First-principles data

a-SiO2 (4.1 OH/nm²), reaction [C2H3O2]* + HfCpCl3 → Cl* + [C2H3O2]Hf(C5H5)Cl2 (HfCpCl3 = trichloro(cyclopentadienyl)hafnium) at a full inhibitor layer of acetic acid (bound by AcOH + OH* → C2H3O2* + H2O; 3.4 per nm²), lateral cell area 1.45 nm², under 10 Pa of gas | transition-state theory on optB88-vdW//r2SCAN+rVV10 (remark: not checked against measurements; an unconfirmed saddle; one patch of a glass that a learned potential made; the slab has a lower form; with estimated vibrations) | Arrhenius parameter Ea for the rate constant from the adsorbed state at 250 °C: 1.09 eV | common logarithm of the forward reaction rate coefficient (per second, from the adsorbed state) at 250 °C: 2.6 | base-10 logarithm of the reverse rate coefficient in s⁻¹ at 250 °C: 3.8 | log10 of the fraction of impinging molecules that react at 250 °C: -7.3